Computed values

formula	symmetry	theory	result
rock salt scandium arsenide	Fm-3m, No. 225	r2SCAN meta-GGA	ρ_ph(300 K) along the best-conducting direction (r2SCAN) 18.04 μΩ-cm; r2SCAN electrical resistivity anisotropy ratio (max/min) 1; resistivity due to phonon scattering at 77 K, calculated with Ziman's formula 1.77 μΩ-cm; temperature coefficient of the phonon-limited resistivity at 300 K in r2SCAN 0.39 % per K; r2SCAN Drude scattering time τ at 300 K 40.3 fs; r2SCAN plasma frequency 2.60 eV
Ni4Be2H	P4/mmm, No. 123	r2SCAN meta-GGA	ρ_ph(300 K) along the best-conducting direction (r2SCAN) 6.05 μΩ-cm; r2SCAN electrical resistivity anisotropy ratio (max/min) 1.5; electrical resistivity due to phonon scattering at 77 K, calculated with Ziman's formula and the r2SCAN functional 0.62 μΩ-cm; temperature coefficient of the phonon-limited resistivity at 300 K in r2SCAN 0.466 % per K; r2SCAN Drude scattering time τ at 300 K 29.9 fs; r2SCAN plasma frequency 4.90 eV
Sc3PbN	Pm-3m, No. 221	r2SCAN meta-GGA	ρ_ph(300 K) along the best-conducting direction (r2SCAN) 37.26 μΩ-cm; r2SCAN electrical resistivity anisotropy ratio (max/min) 1; electrical resistivity due to phonon scattering at 77 K, calculated with Ziman's formula and the r2SCAN functional 4.40 μΩ-cm; temperature coefficient of the phonon-limited resistivity at 300 K in r2SCAN 0.39 % per K; r2SCAN Drude scattering time τ at 300 K 10.2 fs; r2SCAN plasma frequency 3.59 eV
LiOs2Be7Si2	P3m1, No. 156	r2SCAN meta-GGA	ρ_ph(300 K) along the best-conducting direction (r2SCAN) 30.93 μΩ-cm; r2SCAN electrical resistivity anisotropy ratio (max/min) 3.25; electrical resistivity due to phonon scattering at 77 K, calculated with Ziman's formula and the r2SCAN functional 3.44 μΩ-cm; phonon-limited temperature coefficient of resistivity α (300 K) 0.464 % per K; r2SCAN Drude scattering time τ at 300 K 14.0 fs; r2SCAN plasma frequency 2.95 eV
YThB2N2	Amm2, No. 38	r2SCAN meta-GGA	ρ_ph(300 K) along the best-conducting direction (r2SCAN) 6.88 μΩ-cm; r2SCAN electrical resistivity anisotropy ratio (max/min) 15.97; electrical resistivity due to phonon scattering at 77 K, calculated with Ziman's formula and the r2SCAN functional 0.65 μΩ-cm; phonon-limited temperature coefficient of resistivity α (300 K) 0.51 % per K; r2SCAN Drude scattering time τ at 300 K 18.2 fs; r2SCAN plasma frequency 4.86 eV
BaSn	Cmcm	r2SCAN meta-GGA	ρ_ph(300 K) along the best-conducting direction (r2SCAN) 38.81 μΩ-cm; r2SCAN electrical resistivity anisotropy ratio (max/min) 7.85; electrical resistivity due to phonon scattering at 77 K, calculated with Ziman's formula and the r2SCAN functional 14.46 μΩ-cm; temperature coefficient of the phonon-limited resistivity at 300 K in r2SCAN 0.34 % per K; r2SCAN Drude scattering time τ at 300 K 26.8 fs; r2SCAN plasma frequency 1.64 eV
LiMg2Pd2Sb2	P-4m2, No. 115	r2SCAN meta-GGA	ρ_ph(300 K) along the best-conducting direction (r2SCAN) 14.11 μΩ-cm; r2SCAN electrical resistivity anisotropy ratio (max/min) 1.08; electrical resistivity due to phonon scattering at 77 K, calculated with Ziman's formula and the r2SCAN functional 2.63 μΩ-cm; temperature coefficient of the phonon-limited resistivity at 300 K in r2SCAN 0.36 % per K; Drude scattering time τ at 300 K 15.3 fs; r2SCAN plasma frequency 4.70 eV
MgRh2Al	P4/mmm, No. 123	r2SCAN meta-GGA	ρ_ph(300 K) along the best-conducting direction (r2SCAN) 2.89 μΩ-cm; r2SCAN electrical resistivity anisotropy ratio (max/min) 1.09; electrical resistivity due to phonon scattering at 77 K, calculated with Ziman's formula and the r2SCAN functional 0.39 μΩ-cm; temperature coefficient of the phonon-limited resistivity at 300 K in r2SCAN 0.38 % per K; r2SCAN Drude scattering time τ at 300 K 43.5 fs; r2SCAN plasma frequency 6.15 eV
ZrCu2P2	P-3m1	r2SCAN meta-GGA	ρ_ph(300 K) along the best-conducting direction (r2SCAN) 16.66 μΩ-cm; r2SCAN electrical resistivity anisotropy ratio (max/min) 1.68; electrical resistivity due to phonon scattering at 77 K, calculated with Ziman's formula and the r2SCAN functional 2.83 μΩ-cm; phonon-limited temperature coefficient of resistivity α (300 K) 0.386 % per K; r2SCAN Drude scattering time τ at 300 K 29.0 fs; r2SCAN plasma frequency 2.72 eV
Mg2Ti4C3O3	P-3m1	r2SCAN meta-GGA	ρ_ph(300 K) along the best-conducting direction (r2SCAN) 19.99 μΩ-cm; r2SCAN electrical resistivity anisotropy ratio (max/min) 924.21; electrical resistivity due to phonon scattering at 77 K, calculated with Ziman's formula and the r2SCAN functional 1.53 μΩ-cm; temperature coefficient of the phonon-limited resistivity at 300 K in r2SCAN 0.49 % per K; r2SCAN Drude scattering time τ at 300 K 17.9 fs; r2SCAN plasma frequency 3.02 eV
YCu2Si2	I4/mmm, No. 139	r2SCAN meta-GGA	ρ_ph(300 K) along the best-conducting direction (r2SCAN) 9.28 μΩ-cm; r2SCAN electrical resistivity anisotropy ratio (max/min) 1.07; electrical resistivity due to phonon scattering at 77 K, calculated with Ziman's formula and the r2SCAN functional 1.22 μΩ-cm; temperature coefficient of the phonon-limited resistivity at 300 K in r2SCAN 0.39 % per K; Drude scattering time τ at 300 K 19.4 fs; r2SCAN plasma frequency 5.10 eV
Ca3Ir4Al4	I-43m, No. 217	r2SCAN meta-GGA	ρ_ph(300 K) along the best-conducting direction (r2SCAN) 56.38 μΩ-cm; r2SCAN electrical resistivity anisotropy ratio (max/min) 1; electrical resistivity due to phonon scattering at 77 K, calculated with Ziman's formula and the r2SCAN functional 9.05 μΩ-cm; temperature coefficient of the phonon-limited resistivity at 300 K in r2SCAN 0.37 % per K; Drude scattering time τ at 300 K 18.9 fs; r2SCAN plasma frequency 2.14 eV
Nb3Re	Fm-3m, No. 225	r2SCAN meta-GGA	ρ_ph(300 K) along the best-conducting direction (r2SCAN) 6.54 μΩ-cm; r2SCAN electrical resistivity anisotropy ratio (max/min) 1; resistivity due to phonon scattering at 77 K, calculated with Ziman's formula 0.82 μΩ-cm; temperature coefficient of the phonon-limited resistivity at 300 K in r2SCAN 0.37 % per K; r2SCAN Drude scattering time τ at 300 K 12.3 fs; r2SCAN plasma frequency 7.82 eV
antiperovskite La3AlN	-	r2SCAN meta-GGA	ρ_ph(300 K) along the best-conducting direction (r2SCAN) 40.89 μΩ-cm
LiMg2Pt2Sb2	P-4m2, No. 115	r2SCAN meta-GGA	ρ_ph(300 K) along the best-conducting direction (r2SCAN) 13.38 μΩ-cm; r2SCAN electrical resistivity anisotropy ratio (max/min) 1.17; electrical resistivity due to phonon scattering at 77 K, calculated with Ziman's formula and the r2SCAN functional 2.65 μΩ-cm; temperature coefficient of the phonon-limited resistivity at 300 K in r2SCAN 0.35 % per K; Drude scattering time τ at 300 K 15.1 fs; r2SCAN plasma frequency 4.81 eV
BaInSn	P63mc, No. 186	r2SCAN meta-GGA	ρ_ph(300 K) along the best-conducting direction (r2SCAN) 37.52 μΩ-cm; r2SCAN electrical resistivity anisotropy ratio (max/min) 2.98; electrical resistivity due to phonon scattering at 77 K, calculated with Ziman's formula and the r2SCAN functional 15.12 μΩ-cm; temperature coefficient of the phonon-limited resistivity at 300 K in r2SCAN 0.34 % per K; r2SCAN Drude scattering time τ at 300 K 7.6 fs; r2SCAN plasma frequency 3.08 eV
La3TlN	Pm-3m	r2SCAN meta-GGA	ρ_ph(300 K) along the best-conducting direction (r2SCAN) 41.94 μΩ-cm; r2SCAN electrical resistivity anisotropy ratio (max/min) 1; electrical resistivity due to phonon scattering at 77 K, calculated with Ziman's formula and the r2SCAN functional 7.26 μΩ-cm; temperature coefficient of the phonon-limited resistivity at 300 K in r2SCAN 0.365 % per K; r2SCAN Drude scattering time τ at 300 K 12.3 fs; r2SCAN plasma frequency 3.08 eV
Pd2Hg	Cmmm, No. 65	r2SCAN meta-GGA	ρ_ph(300 K) along the best-conducting direction (r2SCAN) 6.01 μΩ-cm
Lu3As2Te	Immm	r2SCAN meta-GGA	ρ_ph(300 K) along the best-conducting direction (r2SCAN) 17.85 μΩ-cm; r2SCAN electrical resistivity anisotropy ratio (max/min) 1.09; electrical resistivity due to phonon scattering at 77 K, calculated with Ziman's formula and the r2SCAN functional 3.52 μΩ-cm; temperature coefficient of the phonon-limited resistivity at 300 K in r2SCAN 0.351 % per K; r2SCAN Drude scattering time τ at 300 K 14.4 fs; r2SCAN plasma frequency 4.24 eV
Ti5Sn3O	P63/mcm, No. 193	r2SCAN meta-GGA	ρ_ph(300 K) along the best-conducting direction (r2SCAN) 39.11 μΩ-cm; r2SCAN electrical resistivity anisotropy ratio (max/min) 4.23; electrical resistivity due to phonon scattering at 77 K, calculated with Ziman's formula and the r2SCAN functional 10.64 μΩ-cm; temperature coefficient of the phonon-limited resistivity at 300 K in r2SCAN 0.378 % per K; r2SCAN Drude scattering time τ at 300 K 11.0 fs; r2SCAN plasma frequency 2.36 eV
delta′-NbN	P63/mmc	r2SCAN meta-GGA	ρ_ph(300 K) along the best-conducting direction (r2SCAN) 15.24 μΩ-cm
CuSiP2	I-42d, No. 122	r2SCAN meta-GGA	ρ_ph(300 K) along the best-conducting direction (r2SCAN) 36.50 μΩ-cm; r2SCAN electrical resistivity anisotropy ratio (max/min) 1.26; electrical resistivity due to phonon scattering at 77 K, calculated with Ziman's formula and the r2SCAN functional 6.59 μΩ-cm; phonon-limited temperature coefficient of resistivity α (300 K) 0.384 % per K; r2SCAN Drude scattering time τ at 300 K 7.3 fs; r2SCAN plasma frequency 3.97 eV
LaZn3Ga	I4mm, No. 107	r2SCAN meta-GGA	ρ_ph(300 K) along the best-conducting direction (r2SCAN) 16.94 μΩ-cm; r2SCAN electrical resistivity anisotropy ratio (max/min) 1.02; electrical resistivity due to phonon scattering at 77 K, calculated with Ziman's formula and the r2SCAN functional 3.25 μΩ-cm; temperature coefficient of the phonon-limited resistivity at 300 K in r2SCAN 0.35 % per K; r2SCAN Drude scattering time τ at 300 K 9.9 fs; r2SCAN plasma frequency 5.39 eV
Nb3Sb	Pm-3n	r2SCAN meta-GGA	ρ_ph(300 K) along the best-conducting direction (r2SCAN) 75.22 μΩ-cm; r2SCAN electrical resistivity anisotropy ratio (max/min) 1; resistivity due to phonon scattering at 77 K, calculated with Ziman's formula 9.81 μΩ-cm; temperature coefficient of the phonon-limited resistivity at 300 K in r2SCAN 0.37 % per K; r2SCAN Drude scattering time τ at 300 K 11.6 fs; r2SCAN plasma frequency 2.37 eV
MgPd2Cd2	I4/mmm, No. 139	r2SCAN meta-GGA	ρ_ph(300 K) along the best-conducting direction (r2SCAN) 7.34 μΩ-cm; r2SCAN electrical resistivity anisotropy ratio (max/min) 1.12; electrical resistivity due to phonon scattering at 77 K, calculated with Ziman's formula and the r2SCAN functional 1.61 μΩ-cm; temperature coefficient of the phonon-limited resistivity at 300 K in r2SCAN 0.35 % per K; Drude scattering time τ at 300 K 12.3 fs; r2SCAN plasma frequency 7.22 eV
LiPd2Be	Fm-3m, No. 225	r2SCAN meta-GGA	ρ_ph(300 K) along the best-conducting direction (r2SCAN) 4.38 μΩ-cm; r2SCAN electrical resistivity anisotropy ratio (max/min) 1; electrical resistivity due to phonon scattering at 77 K, calculated with Ziman's formula and the r2SCAN functional 0.51 μΩ-cm; temperature coefficient of the phonon-limited resistivity at 300 K in r2SCAN 0.41 % per K; r2SCAN Drude scattering time τ at 300 K 25.0 fs; r2SCAN plasma frequency 6.68 eV
Zr6RuSb2	P-62m, No. 189	r2SCAN meta-GGA	ρ_ph(300 K) along the best-conducting direction (r2SCAN) 61.17 μΩ-cm; r2SCAN electrical resistivity anisotropy ratio (max/min) 4.06; electrical resistivity due to phonon scattering at 77 K, calculated with Ziman's formula and the r2SCAN functional 23.70 μΩ-cm; temperature coefficient of the phonon-limited resistivity at 300 K in r2SCAN 0.35 % per K; r2SCAN Drude scattering time τ at 300 K 4.5 fs; r2SCAN plasma frequency 2.99 eV
HfRh2Be	Fm-3m, No. 225	r2SCAN meta-GGA	ρ_ph(300 K) along the best-conducting direction (r2SCAN) 13.79 μΩ-cm
CsNi2In9	P6/mmm, No. 191	r2SCAN meta-GGA	ρ_ph(300 K) along the best-conducting direction (r2SCAN) 15.91 μΩ-cm
NbNiB	Cmcm, No. 63	r2SCAN meta-GGA	ρ_ph(300 K) along the best-conducting direction (r2SCAN) 19.44 μΩ-cm; r2SCAN electrical resistivity anisotropy ratio (max/min) 3.42; electrical resistivity due to phonon scattering at 77 K, calculated with Ziman's formula and the r2SCAN functional 3.54 μΩ-cm; temperature coefficient of the phonon-limited resistivity at 300 K in r2SCAN 0.389 % per K; r2SCAN Drude scattering time τ at 300 K 15.3 fs; r2SCAN plasma frequency 3.41 eV
L12 LaPb3	-	r2SCAN meta-GGA	ρ_ph(300 K) along the best-conducting direction (r2SCAN) 23.70 μΩ-cm
ThPa3Co4Sn4	I-42m, No. 121	r2SCAN meta-GGA	ρ_ph(300 K) along the best-conducting direction (r2SCAN) 189.56 μΩ-cm; r2SCAN electrical resistivity anisotropy ratio (max/min) 1; electrical resistivity due to phonon scattering at 77 K, calculated with Ziman's formula and the r2SCAN functional 41.37 μΩ-cm; temperature coefficient of the phonon-limited resistivity at 300 K in r2SCAN 0.342 % per K; r2SCAN Drude scattering time τ at 300 K 6.7 fs; r2SCAN plasma frequency 1.97 eV